Calculated properties

When a Cl atom (in Cl5Ta; bonded to Ta; Cl-Ta 2.26 Å) of reacted TaCl5 (inserted into a surface Si-O bond) on dehydrated a-SiO2 (strained, exposed Si sites, 1.4 free OH nm⁻²) (coverage = 0.69/nm2) is calculated with HSE06 ΔSCF on r2SCAN+rVV10 geometries (remark: not checked against measurements; one small patch, and a learned potential made the glass; the surface is metastable, as it has a lower form; other products may be lower), the core-level Cl 2p3/2 binding-energy shift (relative to Cl bonded to Ta in gaseous TaCl5, the mean over its unlike such atoms) is -0.67 eV.
We ran RPBE ΔSCF on r2SCAN+rVV10 geometries on a Cl atom (in Cl3MoO; bonded to Mo, and to Ir of the surface; Cl-Mo 2.38 Å, Cl-surface Ir 2.42 Å) of reacted MoOCl4 (split into Cl3MoO (on Ir) and Cl (on Ir)) on bare Ir(111) (coverage 0.98 per nm²) (remark: not checked against measurements; other products may be lower) and found that its core-level Cl 2p3/2 binding-energy shift (relative to Cl bonded to Mo in gaseous MoOCl4, after adding the adsorbate-free surface's work function) is -1.67 eV.
When a Cl atom (in CH3Cl2Si; bonded to Si, and to Al of the surface) of reacted SiMeCl3 (split into CH3Cl2Si (on Al and O) and Cl (on Al)) on clean α-Al2O3(0001) surface (coverage = 0.73/nm2) is calculated with r2SCAN ΔSCF on r2SCAN+rVV10 geometries (remark: not checked against measurements; other products may be lower), the core-level Cl 2p3/2 binding-energy shift (relative to Cl bonded to Si in gaseous SiMeCl3) is -0.66 eV, the initial-state part of the Cl 2p3/2 shift (relative to Cl bonded to Si in gaseous SiMeCl3) is 0.45 eV and the final-state (screening) part of the Cl 2p3/2 shift (relative to Cl bonded to Si in gaseous SiMeCl3) is -1.11 eV.
When a Cl atom (bonded to Hf; one of 2 alike) of intact adsorbed HfCl4 on Mo(110), with half a layer of O in threefold hollows (2×1) (coverage 0.89 per nm²) is calculated with PBEsol ΔSCF on r2SCAN+rVV10 geometries (remark: not checked against measurements; at best metastable, as a reacted form is lower), the core-level Cl 2p3/2 binding-energy shift (relative to Cl bonded to Hf in gaseous HfCl4, after adding the adsorbate-free surface's work function) is -2.38 eV.
When a Cl atom (bonded to Si of the surface) of reacted AlCl3 (split into AlCl2F (with F from the slab, on F) and Cl (on Si)) on Si(100)-(2×1), with one F on each dimer atom (coverage 0.85 per nm²) is calculated with PBEsol ΔSCF on r2SCAN+rVV10 geometries (remark: not checked against measurements; other products may be lower), the core-level Cl 2p3/2 binding-energy shift (relative to Cl bonded to Al in gaseous AlCl3) is -1.09 eV.
When a Cl atom (in Cl3OW; bonded to W, and to Ru of the surface) of reacted WOCl4 (split into Cl3OW (on Ru) and Cl (on Ru)) on bare Ru(0001) (coverage 0.99 per nm²) is calculated with RPBE ΔSCF on r2SCAN+rVV10 geometries (remark: not checked against measurements; other products may be lower), the core-level Cl 2p3/2 binding-energy shift (relative to Cl bonded to W in gaseous WOCl4, after adding the adsorbate-free surface's work function) is -1.90 eV.
We ran HSE06 ΔSCF on r2SCAN+rVV10 geometries on a Cl atom (bonded to Hf, and to Hf of the surface) of intact adsorbed HfCl4 on amorphous HfO2 surface at a coverage of 6.7 OH per nm² (coverage = 0.84/nm2) (remark: not checked against measurements; one small patch, and a learned potential made the glass) and found that its core-level Cl 2p3/2 binding-energy shift (relative to Cl bonded to Hf in gaseous HfCl4) is -2.92 eV.
When a Cl atom (in Cl2Si; bonded to Si; one of 2 alike) of reacted SiCl2 (turned into Cl2H2NSi (with NH2 from the slab, on Si)) on (0001) face of beta-Si3N4 bearing 6.0 NH2 and 6.0 NH species per square nanometre (coverage = 0.67/nm2) is calculated with r2SCAN ΔSCF on r2SCAN+rVV10 geometries (remark: not checked against measurements; other products may be lower), the core-level Cl 2p3/2 binding-energy shift (relative to Cl bonded to Si in gaseous SiCl2) is -2.65 eV, the initial-state part of the Cl 2p3/2 shift (relative to Cl bonded to Si in gaseous SiCl2) is -1.48 eV and the final-state (screening) part of the Cl 2p3/2 shift (relative to Cl bonded to Si in gaseous SiCl2) is -1.17 eV.
When a Cl atom (bonded to Ti; accepting an H bond from O; one of 3 alike) of intact adsorbed TiCl4 on amorphous InGaZnO4 with 6.9 OH per nm² (coverage 0.86 per nm²) is calculated with r2SCAN ΔSCF on r2SCAN+rVV10 geometries (remark: not checked against measurements; one small patch, and a learned potential made the glass; the surface is metastable, as it has a lower form; a bond of the surface opens), the core-level Cl 2p3/2 binding-energy shift (relative to Cl bonded to Ti in gaseous TiCl4) is -2.53 eV, the initial-state part of the Cl 2p3/2 shift (relative to Cl bonded to Ti in gaseous TiCl4) is -1.55 eV and the final-state (screening) part of the Cl 2p3/2 shift (relative to Cl bonded to Ti in gaseous TiCl4) is -0.98 eV.
When a Cl atom (in ClMoO2; bonded to Mo; accepting 2 H bonds from N) of the adsorbed product of the step N-H* + MoO2Cl2 → N-MoO2Cl* + HCl on (111)-oriented TiN with one NH on every N site of the next growth layer (coverage = 1.08/nm2) is calculated with RPBE ΔSCF on r2SCAN+rVV10 geometries (remark: not checked against measurements; an idealized termination; the product may have lower forms), the core-level Cl 2p3/2 binding-energy shift (relative to Cl bonded to Mo in gaseous MoO2Cl2, after adding the adsorbate-free surface's work function) is -4.53 eV.
When a Cl atom (bonded to Mo, and to Ru of the surface; one of 4 alike) of intact adsorbed MoCl5 on clean RuAl(110) slab (coverage = 1.00/nm2) is calculated with r2SCAN ΔSCF on r2SCAN+rVV10 geometries (remark: not checked against measurements; at best metastable, as a reacted form is lower), the core-level Cl 2p3/2 binding-energy shift (relative to Cl bonded to H in gaseous HCl, after adding the adsorbate-free surface's work function) is -4.41 eV, the initial-state part of the Cl 2p3/2 shift (relative to Cl bonded to H in gaseous HCl, after adding the adsorbate-free surface's work function) is -0.10 eV and the final-state (screening) part of the Cl 2p3/2 shift (relative to Cl bonded to H in gaseous HCl, after adding the adsorbate-free surface's work function) is -4.31 eV.